BaCu2S2 (100)/AsS2 (100) / r2SCAN+rVV10 / work of separation 0.89 J/m² / interface dipole 0.30 eV
CrAg3Au12 [P4/mmm] / r2SCAN + spin-orbit coupling / orbital moments (spins along c, Cr) -0.029 μB / orbital moments (spins along a, Cr) -0.029 μB
BaSrAg2As2 [P-3m1] / HSE06 + spin-orbit coupling / undoped Seebeck coefficient with scattering by density of states (600 K) 14 μV/K
Sr2PtZn3Sn4 [P-4m2] / r²SCAN / field gradient Vzz (Pt) -4.03 ×10²¹ V/m² / field gradient's asymmetry (Pt) 0.00
Ba5Au2In [I4/mcm] / r²SCAN / field gradient Vzz (Au) 16.4 ×10²¹ V/m² / field gradient's asymmetry (Au) 0.67 / quadrupole coupling size (Au) 216 MHz / highest NQR line (Au) 116 MHz
LaYIrGa [Amm2], Mössbauer hyperfine parameters of 193Ir / r²SCAN / quadrupole splitting (Ir) -5.61 mm/s / field gradient Vzz (Ir) -35.0 ×10²¹ V/m² / field gradient's asymmetry (Ir) 0.49
AgCu2PS4 [I-42m], holes / HSE06 + spin-orbit coupling / Seebeck coefficient at 600 K (doping 1e+18 per cm³) 781 μV/K / Seebeck coefficient at 600 K (doping 1e+19 per cm³) 582 μV/K / Seebeck coefficient at 600 K (doping 1e+20 per cm³) 385 μV/K / Seebeck coefficient at 600 K (doping 1e+21 per cm³) 193 μV/K
Tl3Pb2NpTe6 [C2/m] / r2SCAN+rVV10 / field gradient Vzz (Pb) -3.65 ×10²¹ V/m² / field gradient's asymmetry (Pb) 0.54
ZnMnSeS [R3m] / r²SCAN / rms displacement along one axis at 298 K (Zn) 0.118 Å / rms displacement along one axis at 298 K (Mn) 0.118 Å / rms displacement along one axis at 298 K (Se) 0.104 Å / rms displacement along one axis at 298 K (S) 0.110 Å
Na2InCrO4 [P2/m] / r2SCAN + spin-orbit coupling / magnetic anisotropy constant 0.040 MJ/m³ / magnetic anisotropy energy 0.023 meV per magnetic atom
CsAuF6 (cesium hexafluoroaurate) [R-3] / r²SCAN / field gradient Vzz (Au) 0.49 ×10²¹ V/m² / field gradient's asymmetry (Au) 0.00
Rb2TlFeO4 [I-4] / r2SCAN + spin-orbit coupling / orbital moments (spins along c, Fe) 0.011 μB / orbital moments (spins along a, Fe) 0.014 μB
CaOs2O6 [P-31m] / r²SCAN / quadrupole coupling size (Os) 255 MHz / highest NQR line (Os) 127 MHz
Sc3AgAu2 [P4/mmm] / r²SCAN / field gradient Vzz (Au) -3.03 ×10²¹ V/m² / field gradient's asymmetry (Au) 0.00 / quadrupole coupling size (Au) 40.1 MHz / highest NQR line (Au) 20.0 MHz
Ba6RhAu2 [P2_1/c], Mössbauer hyperfine parameters of 197Au / r²SCAN / quadrupole splitting (Au) -0.88 mm/s / field gradient Vzz (Au) -8.14 ×10²¹ V/m² / field gradient's asymmetry (Au) 0.35
Ga2TeSeS [Cc] / r2SCAN+rVV10 / rms displacement along one axis at 0 K (Ga) 0.045 Å / rms displacement along one axis at 0 K (Te) 0.040 Å / rms displacement along one axis at 0 K (Se) 0.051 Å / rms displacement along one axis at 0 K (S) 0.053 Å
SrP2 [P21/c] / r2SCAN + spin-orbit coupling (remark: The undoped crystal's own electrons and holes change the coefficient by 10 μV/K or more up to 10¹⁸ per cm³ at 900 K, and the second set's often at heavier doping and lower temperature too. Those values hang on the gap, and on giving electrons and holes the same relaxation time. r2SCAN usually makes a gap too narrow. HSE06 gives these bands a gap of 1.44 eV) / undoped Seebeck coefficient (second, 600 K) 83 μV/K
MgSiAsP [I2_12_12_1], Si vacancy (VSi) / HSE06 (remark: further charges may be stable) / transition level below conduction band (0/-2) 0.08 eV
Y2Co3Si [P6_3/mmc] / r2SCAN + spin-orbit coupling / orbital moments (spins along c, Y) -0.006 μB / orbital moments (spins along a, Y) -0.014 μB
RuI2Cl2 [Cmmm] / r²SCAN / spin wave stiffness 169 meV Å² / exchange stiffness 0.37 pJ/m
BaAu4Bi4 [P42/nmc] / r2SCAN+rVV10 / quadrupole coupling size (Au) 155 MHz / highest NQR line (Au) 78.2 MHz
Ca3Ir2Al2 [Pbcm] / r²SCAN / field gradient Vzz (Ir) -28.1 ×10²¹ V/m² / field gradient's asymmetry (Ir) 0.67 / quadrupole coupling size (Ir) 555 MHz / highest NQR line (Ir) 297 MHz
amorphous Cu58Si28P14 / r²SCAN (remark: a learned potential made the glass) / mean coordination 9.430 / mean bond length 2.574 Å
ZrCr3Ge2 [P63/mmc] / r2SCAN + spin-orbit coupling / orbital moments (spins along c, Zr) -0.014 μB / orbital moments (spins along a, Zr) -0.009 μB
La3Mn2Si2N3 [I4/mmm] / r2SCAN + spin-orbit coupling / orbital moments (spins along a, Mn) 0.018 μB / orbital moments (spins along [0 1 0.16], Mn) 0.018 μB
cristobalite-type BPO4 [I-4], Ge on B's site, in the growth that favours it most / r2SCAN with HSE06 band edges (remark: further charges may be stable) / formation energy with Fermi level in mid gap 1.68 eV
Hf4IrGa3 [Pmm2] / r²SCAN / field gradient Vzz (Ir) -22.4 ×10²¹ V/m² / field gradient's asymmetry (Ir) 0.67 / quadrupole coupling size (Ir) 441 MHz / highest NQR line (Ir) 237 MHz
Ba8CuIn2 [C2/m] / r²SCAN / quadrupole coupling size (In) 124 MHz / highest NQR line (In) 19.2 MHz
WFeSi [Pnma] / r2SCAN + spin-orbit coupling / orbital moments (spins along b, W) -0.004 μB / orbital moments (spins along a, W) -0.013 μB
BaPdAuZn [R3m] / r²SCAN / field gradient Vzz (Au) 24.0 ×10²¹ V/m² / field gradient's asymmetry (Au) 0.00 / quadrupole coupling size (Au) 317 MHz / highest NQR line (Au) 159 MHz
Ba5Ta2O9(O2) [C2/c], conduction-band electrons / r2SCAN + spin-orbit coupling / highest power factor over relaxation time (300 K) 6.8 ×10¹⁰ W/(m K² s) / highest power factor over relaxation time (600 K) 13 ×10¹⁰ W/(m K² s) / highest power factor over relaxation time (900 K) 19 ×10¹⁰ W/(m K² s)
ZnAl2Se4 (001)/Cu2CdGeSe4 (001) / r2SCAN+rVV10 / interface dipole 0.98 eV